rev-vdW-DF2 run on H incorporated interstitially just under the mixed Ni–Si termination of NiSi(010), axes b < a < c, 1.7 H atoms/nm², most stable site up to 2.15 Å deep (remark: this method missed its lab check on pure metals) finished: absorption energy of H relative to ½ H2(g) (negative = exothermic) = 0.75 eV, energy relative to the adsorbed state H* = 1.15 eV
r2SCAN meta-GGA run on fcc Cu(111) / 1 atomic plane of rock-salt TiN(001) / fcc Cu(111) junction, stack listed bottom to top, 5:3:5 surface unit cells, maximum strain 2.3%, twist between close-packed rows of successive crystals 14° then 14°, leads aligned (remark: an idealized interface) finished: net sheet charge density of the lower Cu (Bader partitioning) = -1.0 e/nm², net charge per unit area of the TiN from Bader analysis = 1.8 e/nm², electrons lost per unit area by the upper Cu (Bader analysis, negative if gained) = -0.8 e/nm²
r2SCAN meta-GGA run on an extra Ru atom in hydrogenated amorphous carbon (a-C:H) with 36% H, charge 0, mean over cells (remark: the glass is a bond-switching model; a saddle is unconfirmed) finished: Ru Bader charge, transition-state configuration of migration = 0.67 e, M_tot (migration transition state) = 0 μ_B, d_min(Ru–X), X = any atom, migration saddle point = 1.60 Å, network deformation energy of the glass in the activated state of the diffusion hop = 6.62 eV
HSE06 ΔSCF on r²SCAN+rVV10 geometries run on bare, unpassivated (10-10) GaN, O atom (in ClMoO2; bonded to Mo) of the adsorbed product of the step MoO2Cl2 → MoO2Cl* + Cl*, 1.01 nm⁻² coverage (remark: not checked against measurements; the product may have lower forms; less sure, as electrons probably drifted into a level that the hole pulls down) finished: ΔEB(O 1s) relative to Mo-bonded O in MoO2Cl2 gas = -2.27 eV
B2GP-PLYP-D3(BJ)//ωB97X-D3(BJ) run on the gas-phase dissociative electron attachment e⁻ + V(NEtMe)3 → V(NEtMe)2⁻ + NEtMe (remark: not checked against measurements) finished: thermochemical onset at 0 K = 2.97 eV
r2SCAN meta-GGA run on Ta [Im-3m], under a constant hydrostatic pressure of 4 GPa, in tension along [111], other stresses relaxed, stress and strain counted from the hydrostatic state (remark: the structure may change to another form before the highest stress; past the first instability in r2SCAN) finished: true stress σ at a tensile strain of 37.5% = 32.7 GPa, true stress σ at a tensile strain of 40% = 32.2 GPa, true stress σ at a tensile strain of 42.5% = 30.3 GPa
ωB97M-V with measured sublimation enthalpies run on the reaction RuOF4(g) + 3 CO(g) → Ru(s) + 2 CF2O(g) + CO2(g) (remark: this method missed its lab check) finished: ΔH_rxn(298 K) = -6.25 eV
ωB97M-V/C-PCM//B3LYP-D4 run on HF/H3PO4-induced Si–O scission in Si(OH)F2-OSiH3 (a cluster mimicking SiO2) in aqueous medium, reactants plus 3 explicit H2O, preformed etchant complex conc. 1 M, associative mechanism (remark: this method missed its lab check; in ωB97M-V/SMD it lies below a neighboring minimum, so is no barrier from that side) finished: Gibbs free energy of the second transition state (H transfer) relative to the separated reactants at 25 °C = 56.8 kJ/mol, Gibbs free energy change from the isolated reactants to transition state 3 (silicon–oxygen bond scission) at 25 °C = 41.3 kJ/mol
HSE06 (partly with r²SCAN force constants) + T-matrix and Boltzmann transport run on monoclinic hafnium oxide, point defect Fe_Hf, charge state -1, 5 unpaired electrons, free-carrier scattering neglected, defect concentration 1 × 10²⁰ cm⁻³, directionally averaged (remark: the same calculation in r2SCAN missed its lab check on dopants that give free carriers; the defect's scattering is probably a little low; leaves out scattering by the defect's spin or reorientation; the host's anharmonic force constants fit less well than usual) finished: phonon thermal conductivity degradation (T = 300 K) = 12 %, extra thermal resistivity at T = 300 K = 11 m K/kW
ωB97M-V run on gas-phase reaction Zr(MeCp)Et3 → Zr(MeCp)HEt2 + C2H4 finished: absolute wavenumber of the transition state's imaginary normal mode = 222 cm^-1, d(C-H) of the breaking bond in the transition state = 1.895 Å, d(Zr-C) of the breaking bond in the transition state = 2.577 Å, interatomic distance between zirconium and hydrogen in the transition state, for the bond that forms = 1.896 Å
r2SCAN meta-GGA run on zinc oxide [P63mc, No. 186], oxygen vacancy at the (10-10) IDB* inversion domain boundary, net charge 0 e (remark: not checked against measurements) finished: ΔE_seg (site adjacent to the fault plane, nearest position, negative = segregation favored) = -0.061 eV, segregation energy at the lowest-energy site near the fault (negative = bound) = -0.091 eV
r²SCAN+rVV10 run on hydroxylated bixbyite In2O3(111) with a bridging OH coverage of 3.4 per nm², in which 0.6 OH per nm² have been replaced by F, surface unit cell of 1.78 nm² finished: mean Bader charge per added fluorine atom bonded to 2 In = -0.80 e, mean F-In bond length for added fluorine bonded to 2 In = 2.254 Å
r²SCAN on r²SCAN+rVV10 geometries run on amorphous InGaZnO4 with 6.9 OH per nm², O atom (bonded to H and C; donating an H bond to O) of intact adsorbed hexafluoroacetylacetone (enol), coverage 0.86 per nm² (remark: one small patch, and a learned potential made the glass; the surface is metastable, as it has a lower form; at best metastable, as a reacted form is lower; a bond of the surface opens) finished: ground-state q_Bader(O) = -1.21 e, net Bader charge of the core-ionized oxygen atom, core-hole charge included = -0.74 e, Bader electrons gained by the adsorbate upon core-hole creation (overestimates the charge transfer) = 0.22
r2SCAN meta-GGA run on Sb_Si at the CoSi2(111) (Si-terminated)/TaN(0001) (WC-type, N-terminated) coincidence interface, substituting for Si 2.3 Å from the interface plane, one solute atom per 0.86 nm², matched at 7:12 surface cells, rotated by 10.9°, TaN strained by -2.2% and -2.2% (remark: not checked against measurements; an idealized interface, with no sites tried inside the TaN; a lower structure may exist; the clean interface may be only metastable) finished: bulk-to-segregation-site energy difference for the solute, substitutional in bulk CoSi2 as reference (negative = exothermic segregation) = -0.10 eV
ωB97M-V//ωB97X-D3(BJ) run on Cl⁻ + AlOCl⁺ ion-pair channel of gas-phase AlOCl2 under electron impact (remark: not checked against measurements) finished: thermochemical onset at 0 K = 9.58 eV
optB88-vdW//rev-vdW-DF2 run on Ti(CH3C(CH2)CH3)I3 adsorbed on Al3Ti(110) terminated by a layer of Al atoms (remark: the same calculation in rev-vdW-DF2 missed its lab check; some starts fell apart, so it may be short-lived) finished: reaction energy to form it from solid titanium and gaseous CH4, HI and H2 = -2.77 eV
optB88-vdW//r²SCAN+rVV10 run on amorphous TiO2 with 4.1 OH per nm², reaction O-H* + MoCl5 → O-MoCl4* + HCl at a full inhibitor layer of acetic acid (bound by AcOH + OH* → C2H3O2* + H2O; 4.1 per nm²), less one molecule per cell,, 1.46 nm² cell (remark: not checked against measurements; one patch of a glass that a learned potential made) finished: overall reaction energy, separated reactants to separated products = -1.01 eV
r2SCAN meta-GGA run on beta-silicon nitride, point defect Ta_i, most stable configuration of each charge state (remark: the supercell may bias an open shell's anisotropy; not checked against measurements) finished: lowest principal value of the defect elastic dipole, q = +1, Fermi energy at the valence-band maximum (expansion positive) = 0.5 eV, P2 (principal elastic dipole components ordered P1 ≤ P2 ≤ P3, positive = expansive), q = +1, EF = E_VBM = 7.9 eV, P1 in the +1 charge state for EF = Ev (elastic dipole principal values ordered P1 ≥ P2 ≥ P3, positive for dilatation of the crystal) = 11.2 eV
LAK + Boltzmann transport with a constant relaxation time run on strontium copper oxide Sr2Cu2O5 [Pbam, No. 55], relaxed using the r2SCAN functional, c the shortest axis and b the longest (remark: the same calculation in r2SCAN missed its lab check on Hall coefficients for a constant mean free path; it has a gap, or nearly one, in some functional, so may be no metal; the mean Hall coefficient's sign depends on the scattering that is assumed; so anisotropic that a polycrystal's value can lie far from the mean) finished: low-field Hall coefficient R0 for H ∥ a at T = 295 K = -61.4 ×10⁻¹⁰ m³/C, normal Hall coefficient at 295 K (low field along b, negative for n-type conduction) = -34.8 ×10⁻¹⁰ m³/C, ordinary weak-field Hall coefficient at 295 K with the field along the c axis (negative for electron-like carriers) = 50.5 ×10⁻¹⁰ m³/C, ordinary RH at 295 K (low-field limit, directional average, negative if electron-like) = -15.2 ×10⁻¹⁰ m³/C
r²SCAN+rVV10//rev-vdW-DF2 run on adsorption layer of CH3CH(CH3)O on the (210) facet of TiSi (silicon termination, cell edges b < c < a), 0.97 nm² surface supercell (remark: not checked against measurements; the surface itself rearranges; at best metastable in rev-vdW-DF2; a forced packing, past saturation) finished: mean formation energy per adsorbate at 7.2 per nm², referenced to CH4(g), H2O(g) and H2(g) = 2.28 eV
DFT (PBEsol) run on diffusion of the Si vacancy along the coincidence interface of B20 CoSi(001) with Ti(0001), matched at 6:15 surface cells, rotated by 0°, Ti strained by 3.4% and -0.5% (remark: the same calculation in r2SCAN missed its lab check; an idealized interface; metastable, as the host can rebuild around the defect; not relaxed in its magnetic state; may depend on the cell's width; the interface was relaxed in a higher electronic state) finished: migration energy along [100] = 1.40 eV, lowest-direction migration energy relative to bulk = 0.37 eV, migration barrier in the easiest direction minus the bulk's, plus the segregation energy = -0.54 eV
HSE06 hybrid DFT run on F on O's site in amorphous In-Ga-Zn oxide (In:Ga:Zn = 5:1:3), at an O site originally bonded to In at 2.07 Å, Zn at 2.15 Å, In at 2.23 Å, In at 2.34 Å, Fermi level at the conduction band minimum, against ½F2 and ½O2 (remark: a learned potential made the glass; not checked against measurements; one site in one model; may include the glass's own relaxation) finished: E_f (q = +1) = -1.78 eV
r2SCAN meta-GGA run on Pd5HgSe [P4/mmm], r2SCAN structure finished: vF (Fermi-surface average) = 4.78 ×10⁵ m/s
r2SCAN meta-GGA run on an O vacancy with added F near the interface of amorphous HfO2 on amorphous InGaZn4O7, 0.1 Å into the amorphous InGaZn4O7 from interface 2 (remark: one site in one model; a lower structure may be missing; not checked against measurements) finished: E_reaction (passivation, F2 reservoir) at EF = E_midgap of amorphous InGaZn4O7, negative for exothermic = -3.62 eV, passivation reaction energy at the midgap Fermi level of amorphous InGaZn4O7, HF consumed and 1/2 H2 formed (negative if exothermic) = -0.80 eV
rev-vdW-DF2 run on Al(CH3)I2_ads on copper (111) finished: change in zero-point vibrational energy (ZPVE) upon adsorption = 0 eV, q_Bader(ads) = 0.24 e, ΔΦ upon adsorption (1 adsorbate per 0.9 nm²) = -0.43 eV, highest harmonic vibrational frequency of the adsorbate = 3026 cm^-1
r²SCAN on HSE06 geometries run on ordered Hf0.5Zr0.5O2 [Pc, No. 7], V_Hf–V_O, polar orthorhombic phase, Hf and Zr in alternate (001) planes, charge -3, spin 1/2, on the O site with 2 Hf and 1 Zr at a mean 2.11 Å, about C1 symmetry, nucleus: Zr with 7 O at 2.04 to 2.28 Å, 3.55 Å from the atom with the most spin finished: local spin population from Voronoi analysis = 0.014 electrons
transition-state theory with Eckart tunneling on PBE0-D3(BJ)//ωB97X-D3(BJ) run on the gas-phase protolysis WOCl4 + N2H4 → WO(NH2NH)Cl3 + HCl (remark: the same calculation in ωB97M-V missed its lab check on rates; overstated, as the saddle lies below the reactants) finished: log10 rate constant (cm3 molecule-1 s-1, 100 °C, high-P limit) = -13.0, log10 rate constant (cm3 molecule-1 s-1, 200 °C, high-P limit) = -13.4, log10 rate constant (cm3 molecule-1 s-1, 300 °C, high-P limit) = -13.6, log10 rate constant (cm3 molecule-1 s-1, 400 °C, high-P limit) = -13.7
r2SCAN meta-GGA run on α-alumina, C_Al–N_O, charge -2, atom: N with 1 C at 1.22 Å and 3 Al at 1.91 to 2.10 Å, part of the defect finished: N Bader charge q (ground state) = -2.00 e
HSE06 hybrid DFT run on cubic gallium phosphide, point defect Si_P (remark: this charge state isn't settled) finished: d_min(Si–Ga), q = +1 = 2.34 Å, Si displacement from the ideal lattice site, charge state +1 = 0.05 Å
optB88-vdW//r²SCAN+rVV10 run on bare (111) face of platinum, reaction MoCl5 → MoCl4* + Cl* at a full inhibitor layer of 3-hexyne (bound by hexyne → C6H9* + ½ H2; 3.0 per nm²), less one molecule per cell,, 1.67 nm² surface unit cell (remark: not checked against measurements; an unconfirmed saddle) finished: ETS relative to the separated reactants = -1.03 eV, reaction barrier from the adsorbed state = 0.74 eV, TS energy on the inhibited surface relative to that on the uninhibited surface, each at its best site = 1.32 eV
scalar-relativistic PBE0 run on Ba + Re system (two neutral atoms in free space), collision: head-on, energy: CM frame, electronic state: lowest found (remark: not checked against measurements; lacks spin-orbit coupling, which matters here) finished: closest-approach distance at 1 eV = 2.044 Å, closest-approach distance at 3 eV = 1.930 Å, closest-approach distance at 10 eV = 1.741 Å, closest-approach distance at 30 eV = 1.526 Å, closest-approach distance at 100 eV = 1.262 Å
CCSD(T)//ωB97X-D3(BJ) run on the gas-phase dissociative electron attachment e⁻ + SiI(NMe2) → Si(NMe2) + I⁻ (remark: not checked against measurements) finished: thermochemical onset at 0 K = 0.01 eV